Simulation summary

r2SCAN meta-GGA predicts that CaTi2SnO6 (Pmn21) has a formation energy from the elements of -2.91 eV per atom. HSE06+D3 gives HgCdTeS (R3m) a formation energy from the elements of -0.39 eV per atom. r²SCAN+rVV10 predicts that PmAgBi2 (P4/nmm) has a formation energy from the elements of -0.62 eV per atom. r²SCANh gives Y7GaTa24N48 (No. 8) a formation energy from the elements of -1.33 eV per atom. r²SCAN+U predicts that Nd8BiCr7O24 (No. 2) has a formation energy from the elements of -3.02 eV per atom. r2SCAN meta-GGA gives Y2FeGe4 (No. 38) a formation energy from the elements of -0.58 eV per atom. r2SCAN meta-GGA gives zinc-blende aluminum phosphide a formation energy from the elements of -0.76 eV per atom. In experiments on it, the formation enthalpy is -39.3 kcal/mol (298 K). r2SCAN meta-GGA predicts that La2Ni4GaSi3 (No. 99) has a formation energy from the elements of -0.72 eV per atom. r2SCAN meta-GGA predicts that Cr5Si (No. 164) has a formation energy from the elements of -0.08 eV per atom. r2SCAN meta-GGA predicts that Cu2CdTiSeS3 (No. 8) has a formation energy from the elements of -0.82 eV per atom. r2SCAN meta-GGA gives BaPd2Ge (No. 59) a formation energy from the elements of -0.71 eV per atom. r2SCAN meta-GGA gives Mg3Nb2O8 (No. 12) a formation energy from the elements of -2.82 eV per atom.